SevenNet-l3i5+D3(BJ) (machine-learned potential) run on BaPbTiSnO6 [P4/nmm] finished: maximum zone-centre vibrational frequency of the computational cell = 765.4 cm⁻¹, energy relative to the F4̄3m ordering = -0.627 meV/atom
PBEsol run on CdZn₂O₃ [I4̄m2], biaxially strained by +0.75% in the (001) plane finished: strain along the (001) plane normal = -1.140 %
PBEsol run on fcc Cu finished: crystal density = 9.290 g/cm^3, average nearest-neighbor distance = 2.523 Å, a-axis lattice constant = 3.568 Å, ⟨d⟩ from the Cu site to its 12 NNs = 2.523 Å [observed: density 8.92 g/cm³ (cubic, 293 K), a = 3.615 Å (fcc)]
PBE+U run on Na2FeGe2O6 [Fdd2] finished: net magnetic moment μ = 0.36 μB/atom
PBE run on TaCu [P6₃/mmc] finished: mean atomic volume = 16.5 Å³/atom
vdW-DF-C09 run on InBNSb [P3m1] finished: DOS near EF (about ±0.2 eV) = 0.128 states/eV per atom
LDA run on Cs2IBr [Fm-3m] finished: lowest ω_opt(Γ) (< 0 if imaginary) = 59.25 cm⁻¹, orientationally averaged electronic relative permittivity εr,∞ = 3.538
LDA run on Ti₂IrCu [P2₁/m] finished: E_form = -0.37 eV atom⁻¹
PET-OMAD-S+D3(BJ) (machine-learned potential) run on InScBN₃ [Cm] finished: lowest ω_opt(Γ) (< 0 if imaginary) = -357.4 cm⁻¹
PET-OMAD-S (machine-learned potential) run on ZnSiP₂ [P3m1] (remark: doubtful: it includes the strain energy of another functional's geometry) finished: E_form = -0.18 eV atom⁻¹ [observed: ZnSiP2 (I-42d): formation enthalpy -123.9 kJ/mol]
PBE+D3(BJ) run on SnPtSe₄ [P3̄m1], ε_[112̄0] = +0.5%, uniaxial finished: a-axis lattice constant = 3.813 Å, cell parameter along the c axis = 10.71 Å, crystal density = 7.731 g/cm^3, average nearest-neighbor distance = 2.630 Å, minimum first-shell distance around Se = 2.534 Å, maximum first-shell bond length around selenium = 2.729 Å
PBE0@PBE run on CaF2 [Fm-3m] finished: calculated band gap = 10.29 eV [observed: band gap 12.0 eV (fluorite)]